formula, symmetry, system, theory, result
rhombohedral intermetallic Ba2Mg3Ag, No. 166, -, DFT-PBEsol, DOS near E_F (about ±0.2 eV) 0.996 states/eV per atom; G_VRH 10.22 GPa; E_VRH 27.14 GPa; elastic stiffness constant C11 37.91 GPa; elastic stiffness constant C12 19.93 GPa; elastic stiffness constant C13 21.39 GPa
cubic intermetallic MgHfRuAu, No. 216, lattice fixed to that of MgHfRuRh, BEEF-vdW, DOS near E_F (about ±0.2 eV) 0.547 states/eV per atom; Fermi-surface average of v_F 5.404 10⁵ m/s
trigonal platinum ditelluride, No. 164, under uniaxial strain of -1% in the [11-20] direction, hybrid DFT (HSE06), DOS near E_F (about ±0.2 eV) 0.311 states/eV per atom; Fermi-surface average of v_F 5.353 10⁵ m/s; strain-induced change in total energy 0.953 meV per atom; σ_uniaxial (tensile > 0) -1.171 GPa
monoclinic intermetallic Fe5Rh, No. 12, -, mBEEF, DOS near E_F (about ±0.2 eV) 0.532 states/eV per atom; spin polarization around the Fermi energy -43.90 %; highest spin magnetic moment among all atomic sites 2.874 μ_B
rock-salt GaP, Fm-3m, -, TASK, DOS near E_F (about ±0.2 eV) 0.478 states/eV per atom; Fermi-surface average of v_F 8.052 10⁵ m/s
hexagonal barium platinum antimonide (BaPtSb), No. 187, -, rSCAN, DOS near E_F (about ±0.2 eV) 0.643 states/eV per atom; Fermi-surface average of v_F 4.688 10⁵ m/s
C40 tantalum digermanide, -, at 20 gigapascals, DFT-PBEsol, DOS near E_F (about ±0.2 eV) 0.357 states/eV per atom
orthorhombic BaCuAgSnGe, No. 44, -, DFT (r2SCAN), DOS near E_F (about ±0.2 eV) 0.358 states/eV per atom
Pd3Al, P63/mmc, on the lattice of Ag3Al, MS0, DOS near E_F (about ±0.2 eV) 0.926 states/eV per atom
rhombohedral intermetallic AgPdSn, No. 166, -, DFT-PBEsol, DOS near E_F (about ±0.2 eV) 0.384 states/eV per atom; free-carrier plasma energy averaged over all directions 5.995 eV; Drude ħω_p (ab-plane component) 6.624 eV; free-carrier plasma energy in the c direction 4.481 eV; ρ × λ (directional average) 11.75 10⁻¹⁶ Ω m²; (ρλ)_ab 10.03 10⁻¹⁶ Ω m²
tetragonal intermetallic Co4PtAl5, No. 123, "+3.38% shear, axes [110] and [001]", TASK, DOS near E_F (about ±0.2 eV) 0.267 states/eV per atom
3R-niobium(IV) selenide, -, biaxially strained by -1% in the (0001) plane, BEEF-vdW, DOS near E_F (about ±0.2 eV) 0.938 states/eV per atom; Fermi-surface average of v_F 2.237 10⁵ m/s; strain-induced change in total energy 2.765 meV per atom; mean biaxial stress (tension positive) -1.765 GPa
tetragonal intermetallic Rh5Cd, No. 123, under uniaxial strain of -1.2% in the [110] direction, DFT (r2SCAN), DOS near E_F (about ±0.2 eV) 1.250 states/eV per atom; strain-induced change in total energy 1.641 meV per atom; σ_uniaxial (tensile > 0) -2.977 GPa
Heusler Rh2CuSn, Fm-3m, -, SCAN, DOS near E_F (about ±0.2 eV) 0.377 states/eV per atom; Fermi-surface average of v_F 5.448 10⁵ m/s
ZrTe, Pnma, on the lattice of TiTe, DFT (LDA), DOS near E_F (about ±0.2 eV) 0.498 states/eV per atom
tetragonal intermetallic Pt2ZnCu5, No. 139, -, r2SCAN+SOC, DOS near E_F (about ±0.2 eV) 0.224 states/eV per atom
trigonal intermetallic Zn3Ga2, No. 164, -, MS-B86bl, DOS near E_F (about ±0.2 eV) 0.315 states/eV per atom
TiP-type hafnium monophosphide, No. 194, -, DFT (LDA), DOS near E_F (about ±0.2 eV) 0.239 states/eV per atom
B5P3NSb, R3m, -, r2SCAN+SOC, DOS near E_F (about ±0.2 eV) 0.050 states/eV per atom
hexagonal V4GaSiC2, No. 187, -, DFT (r2SCAN), DOS near E_F (about ±0.2 eV) 0.487 states/eV per atom
monoclinic AuGeAs2, No. 12, -, AM05, DOS near E_F (about ±0.2 eV) 0.332 states/eV per atom; Fermi-surface average of v_F 9.026 10⁵ m/s
monoclinic Ga4N3Sb, No. 6, -, MS2, DOS near E_F (about ±0.2 eV) 0.186 states/eV per atom
TaCuGe2, P4/nmm, -, r2SCAN+SOC, DOS near E_F (about ±0.2 eV) 0.233 states/eV per atom
tetragonal magnesium scandium zirconium oxide (MgSc2ZrO), No. 123, -, HISS, DOS near E_F (about ±0.2 eV) 0.545 states/eV per atom